Computed values

non-crystalline InGaZnO₄, O atom (bonded to 1 Ga and 2 Zn; to 1 Ga and 3 Zn without the defect; 2.96 Å from the defect) at an O vacancy (charge +2; the missing O was bonded to 2 In, 1 Ga and 1 Zn; nearest metals Zn at 2.5 Å, In at 2.5 Å, Ga at 2.7 Å, In at 2.8 Å and Zn at 3.1 Å)
functional: LAK on r²SCAN geometries
remark: such values missed their lab check; a learned potential made the glass
C_Q (e²qQ/h) of ¹⁷O: 3.98 MHz

non-crystalline Ga₂O₃, O atom (bonded to 3 Ga; 2.40 Å from the defect) at an O vacancy (charge +2; the missing O was bonded to 3 Ga; nearest metals Ga at 1.9 Å, Ga at 2.0 Å, Ga at 2.1 Å, Ga at 2.7 Å and Ga at 2.9 Å)
functional: r2SCAN
remark: such values missed their lab check; a learned potential made the glass
C_Q (e²qQ/h) of ¹⁷O: 6.99 MHz
quadrupolar asymmetry parameter ηQ: 0.50